DFT results

a-InGaZnO4 (cooling rate 3 K/ps), In atom (with a share of the trapped electrons; neighbours O at 2.07, 2.15, 2.25 and 2.35 Å; nearest metal In at 2.80 Å; 2.66 Å from the defect) at interstitial H (charge -1; as a hydroxyl; nearest metals Ga at 2.4 Å, Ga at 2.5 Å, Zn at 2.5 Å, Ga at 2.6 Å and In at 2.7 Å) by LAK ΔSCF on r²SCAN geometries (remark: not checked against measurements; a learned potential made the glass; metals trap two of the electrons, and in HSE06 such forms are almost never as stable as charge +1; includes a lasting rearrangement of the glass; without the cell's charged background, about 0.2 eV higher per unit of positive charge) → indium 3d core-level binding energy minus its mean value in the film without defects -0.34 eV